Calculated properties

Calculations on a (110)-oriented surface of Sc3Ru2Cu intermetallic in P4/mmm (6.8 Å thick) with r²SCAN yield a γ_surf of 1.93 J m⁻².
With PBEsol, we obtain for a (10-11)-oriented surface of CoPt2Cu2 intermetallic in R-3m (6.9 Å thick) a DOS within ~0.2 eV of E_F of 0.882 states/eV per atom, a DOS spin polarization near E_F of -44.02 % and a maximum atom-resolved spin moment of 1.996 μ_B.
With r²SCAN, we obtain for a substitutional germanium impurity at the niobium site in scandium orthoniobate in Pnc2 (1 out of 8) a net spin magnetisation per cell of 1 μ_B and a maximum atom-resolved spin moment of 0.255 μ_B.
Calculations on Ba2Mg6Sn3 in P-62m with HSE06 yield a DOS within ~0.4 eV of E_F of 0.301 states/eV per atom.
With r²SCAN, we obtain for GdFe2 intermetallic in Fd-3m a DOS within ~0.4 eV of E_F of 0.908 states/eV per atom, a DOS spin polarization near E_F of -59.28 % and a maximum atom-resolved spin moment of 6.545 μ_B.
With PBEsol, we obtain for the (11-20) surface of CsPrS2 in R-3m (4.2 Å film) an ionization energy of 3.10 eV.
Calculations on a neutral palladium vacancy defect in CsCl-type CaPd (supercell size: 32 atoms, chemical potential limit: Ca-rich) with r²SCAN yield a defect formation enthalpy ΔH_f of -0.26 eV.
With LDA (VWN), we obtain for a (001)-oriented surface of W4Mo3 intermetallic in C2/m (15.6 Å thick) a DOS within ~0.2 eV of E_F of 0.746 states/eV per atom.
Calculations on the (010) surface of Sr3InAlSi2 in Imm2 (11.9 Å film) with r²SCAN yield a WF of 3.36 eV.
With HISS, we obtain for a substitutional silver impurity at the cadmium site (site 3 of 3) in Cd3Ga2HfO8 (cadmium gallium hafnium oxide) in P1 (1 out of 6) a calculated highest occupied to lowest unoccupied eigenvalue gap of 2.171 eV, a net spin magnetisation per cell of 1 μ_B and a maximum atom-resolved spin moment of 0.503 μ_B.
Calculations on a two-dimensional structure of Sn4GeS4Se6 in Cm (1-layer) with r2SCAN+D3(BJ) yield an E_vac − E_CBM of 5.42 eV.
Calculations on a two-dimensional structure of Te2SeO7 in Pmn21 (1-layer) with MS-B86bl yield an E_vac − E_CBM of 4.66 eV.
Calculations on a (100)-oriented surface of Zr3As2 (zirconium arsenide) in Pnma (10.5 Å thick) with SevenNet-l3i5 (machine-learned potential) yield a γ_surf of 1.43 J m⁻².
With vdW-DF, we obtain for Pb substituting for Ir in A15 V3Ir in Pm-3n (25% Pb) a DOS within ~0.4 eV of E_F of 1.119 states/eV per atom.
Calculations on the (100) surface of ThZn4 in I4/mmm (4.2 Å film) with r2SCAN+SOC (remark: doubtful) yield a DOS within ~0.2 eV of E_F of 0.656 states/eV per atom.
With TM, we obtain for Cu2TeBr6 in R-3 (remark: doubtful: it includes the strain energy of another functional's geometry) an enthalpy of formation of -0.42 eV/atom.